Calculated properties

polar o-phase (Pca21) Hf0.5Zr0.5O2 (011) film with 8 layers of metal ions and vacuum on both sides, polar axis along c, alternating Hf and Zr planes, clean surfaces by r²SCAN on r²SCAN+rVV10 geometries (remark: not checked against measurements; includes the effect of the field from its faces' net charge; it may have no barrier to the lower form; only metastable) → excess energy per surface area (mean of both faces, relative to the crystal) 1.777 J/m², energy relative to the bulk monoclinic (P21/c) phase 574.4 meV per cation